formula & space group & case & method & remark & substitution energy [eV] \\
\hline
Ru$_2$MgGe$_2$ & I4/mmm, No. 139 & Ru-site Mn (Mn$_{\mathrm{Ru}}$), site fraction 1/10 & HSE & doubtful: it includes the strain energy of another functional's geometry & 1.01 \\
Al$_{12}$Mo & Im-3, No. 204 & Mo-site Nb (Nb$_{\mathrm{Mo}}$), site fraction 1/4 & HSE & doubtful & 0.45 \\
H$_2$Cu$_3$O$_2$F$_4$ & P2$_1$/c, No. 14 & O-site S (S$_{\mathrm{O}}$), site fraction 1/8 & GGA-PBEsol & not the ground state & 2.39 \\
Sn$_2$CdTe$_3$ & I4/mmm, No. 139 & Sn-site Ge (Ge$_{\mathrm{Sn}}$), site fraction 1/10 & PET-OMAD-S (machine-learned potential) & - & 0.40 \\
HfBa$_2$Te$_4$ & P2$_1$/m, No. 11 & Hf-site Sc (Sc$_{\mathrm{Hf}}$), site fraction 1/4 & vdW-DF-cx & doubtful & -0.47 \\
vanadium aluminium carbide MAX phase & P6$_3$/mmc, No. 194 & Al-site Pd (Pd$_{\mathrm{Al}}$), site fraction 1/8 & r2SCAN+rVV10 & doubtful: it includes the strain energy of another functional's geometry & 0.39 \\
scandium monosulphide & P6$_3$/mmc, No. 194 & Sc-site W (W$_{\mathrm{Sc}}$), site fraction 1/16 & HSE & - & 5.19 \\
MgCdHgTe3 & Cm & Al substituting for Hg, 1 in 6 & r2SCAN+SOC & doubtful: it includes the strain energy of another functional's geometry & 0.16 \\
Au6Sn2Bi & C2/c & Mn substituting for Bi, 1 in 4 & MACE-MPA-0 (machine-learned potential) & - & 0.19 \\
Ga$_4$AuSr$_2$Ge$_3$ & P-4m2, No. 115 & Au-site Ag (Ag$_{\mathrm{Au}}$), site fraction 1/4 & GGA-PBEsol & - & 0.67 \\
Ga$_8$NiLa$_2$ & Cmmm, No. 65 & Ga-site Zn (Zn$_{\mathrm{Ga}}$) (site 2 of 3), site fraction 1/24 & r²SCAN & doubtful: the cells may differ in a second way, such as a distortion that only some of them made, so their differences needn't come from the stated change & 0.19 \\
TlRbI$_2$ & R3m, No. 160 & Tl-site Pb (Pb$_{\mathrm{Tl}}$), site fraction 1/7 & optB86b-vdW & doubtful: it includes the strain energy of another functional's geometry & 1.75 \\